Calculated properties

r2SCAN+rVV10 gives (cyclopentadienyl)tris(dimethylamido)hafnium adsorbed on a full inhibitor layer of pyrrole (bound by pyrrole → C4H4N* + ½ H2; 4.0 per nm²), less one molecule per cell, on bare Cu(111) (1.48 nm² cell) a minimum interatomic distance between H of the adsorbed molecule and Cu of the substrate surface of 2.71 Å, a vertical position of the precursor's Hf atom relative to the topmost non-hydrogen atom of the unperturbed layer, positive above of 1.5 Å and a net QTAIM (Bader) charge of the adsorbed species of 0.04 e.